DFT results

crystal & symmetry & theory & remark & total-energy difference E − E_P21/c [meV atom⁻¹] \\
\hline
rutile HfO2 & P42/mnm & MS2 & doubtful: it includes the strain energy of another functional's geometry & 52.05 \\